{"compound": "unsupported (-111) nanosheet comprising 6 cationic layers of m-Hf0.5Zr0.5O2 (P21/c)", "system": "Hf and Zr in alternate planes, bare, doped with 2 N for O and 1 O vacancy per 44 Å² cell, dopants in the outermost cation layer", "method": "LDA on r2SCAN+rVV10 geometries", "remark": "the same calculation in r2SCAN+rVV10 missed its lab check", "segregation energy relative to dopants at the film center (negative when segregation is favored) [eV per N]": -0.507}
{"compound": "slab model of the tetragonal HfO2 (101) surface (P42/nmc, free-standing, 6 cation layers)", "system": "indexed on a 3.6 × 3.6 × 5.2 Å cell, bare, doped with 2 N for O and 1 O vacancy per 45 Å² cell, dopants in the outermost cation layer", "method": "one-shot HSE06 on r2SCAN+rVV10 orbitals and geometries", "remark": "the same calculation in r2SCAN+rVV10 missed its lab check; the doped film is only metastable; the doped film is only metastable with the dopants in the middle", "segregation energy relative to dopants at the film center (negative when segregation is favored) [eV per N]": -0.320}